First-principles data

argutite (GeO2), Mo_Ge, charge +1, spin 1/2, about D2h symmetry; HSE06; net spin on all the Ge atoms 0.05 electrons; net spin on all the Mo atoms 0.82 electrons; net spin on all the O atoms 0.12 electrons